{"formula": "Tl3Ce2MnS6", "sg": "C2/m", "xc": "r²SCAN+rVV10", "magnitude of the spin contribution to the cerium magnetic moment in the presence of SOC [Bohr magnetons]": 0.56, "magnitude of the spin contribution to the manganese magnetic moment in the presence of SOC [Bohr magnetons]": 4.39}
{"formula": "Li3Sr2PaSe6", "sg": "C2/m", "xc": "r²SCAN+rVV10", "formation enthalpy [eV atom⁻¹]": -1.78}